Within r2SCAN+rVV10, Cr/graphene (single adatom) is found to have a distance to the nearest C atom (at its lowest site) of 2.41 Å, a height above the clean surface's outermost atom (at its lowest site) of 2.34 Å, a Bader charge (at its lowest site) of 0.34 e and a magnitude of its Hirshfeld spin moment (at its lowest site) of 5.34 μB.